We ran N12 on the (101) surface plane of Cu<sub>4</sub>Al (space group I4/m, #87) (9.2 Å thick layer) and found that its density of states within about 0.2 eV of the Fermi level is 0.286 states/eV per atom.
When the (101) surface plane of Hf<sub>4</sub>IrAs (space group P4/mcc, #124) (6.3 Å thick layer) is calculated with LDA, the density of states within about 0.2 eV of the Fermi level is 0.973 states/eV per atom.
We ran vdW-DF3-opt1 on the (010) surface plane of Mo<sub>2</sub>SiGe<sub>3</sub> (space group Cm, #8) (9.8 Å thick layer) and found that its density of states within about 0.2 eV of the Fermi level is 0.565 states/eV per atom.
When the (110) surface plane of MnRu<sub>5</sub>Al<sub>4</sub> (space group P4/mmm, #123) (8.4 Å thick layer) is calculated with GGA-PBEsol, the density of states within about 0.2 eV of the Fermi level is 0.907 states/eV per atom, the spin polarisation near the Fermi level is 10.75 % and the largest spin moment on one atom is 2.958 μB.
When the (11-20) surface of PtPdAgB (space group R3m) (9.2 Å film) is calculated with GGA-PBEsol, the density of states within about 0.2 eV of the Fermi level is 0.300 states/eV per atom.
When the (311) surface plane of NiSi<sub>2</sub> (space group Fm-3m, #225) (9.8 Å thick layer) is calculated with optPBE-vdW, the density of states within about 0.2 eV of the Fermi level is 0.292 states/eV per atom.
When the (100) surface of TaRuRhGa (space group I-4m2) (4.1 Å film) is calculated with r²SCAN, the density of states within about 0.2 eV of the Fermi level is 0.830 states/eV per atom.
We ran WC on the (110) surface plane of TaCu<sub>2</sub>Al (space group P4mm, #99) (4.0 Å thick layer) and found that its density of states within about 0.2 eV of the Fermi level is 0.725 states/eV per atom.
When TaMo (space group Pmmm, #47) is calculated with LDA, the density of states within about 0.2 eV of the Fermi level is 0.625 states/eV per atom.
We ran GGA-PBEsol on the (100) surface plane of MgSnP (space group P4/nmm, #129) (17.5 Å thick layer) and found that its density of states within about 0.2 eV of the Fermi level is 0.236 states/eV per atom.
When the (100) surface of Sr2MgIn2 (space group P4/mbm) (15.8 Å film) is calculated with r2SCAN+D3(BJ), the density of states within about 0.2 eV of the Fermi level is 0.741 states/eV per atom.
When the (100) surface plane of AgSnBi (space group I4mm, #107) (8.4 Å thick layer) is calculated with HISS, the density of states within about 0.2 eV of the Fermi level is 0.418 states/eV per atom.
When the (100) surface plane of Fe<sub>4</sub>Pt<sub>2</sub>Pd<sub>3</sub> (space group C2/m, #12) (8.0 Å thick layer) is calculated with GGA-PBEsol, the density of states within about 0.2 eV of the Fermi level is 1.059 states/eV per atom, the spin polarisation near the Fermi level is -65.21 % and the largest spin moment on one atom is 3.155 μB.
When a nanosheet of ZrTaSn<sub>2</sub>Se<sub>8</sub> (space group P2/m, #10) (1 layer thick) is calculated with r2SCAN+D3(BJ), the density of states within about 0.2 eV of the Fermi level is 0.158 states/eV per atom.
We ran GGA-PBEsol on the (101) surface plane of Ta<sub>4</sub>W<sub>5</sub> (space group I4/mmm, #139) (12.1 Å thick layer) and found that its density of states within about 0.2 eV of the Fermi level is 0.802 states/eV per atom.
When the (10-11) surface plane of Pd<sub>2</sub>Ni<sub>2</sub>Zn<sub>3</sub> (space group R-3m, #166) (7.0 Å thick layer) is calculated with HSEsol, the density of states within about 0.2 eV of the Fermi level is 0.342 states/eV per atom.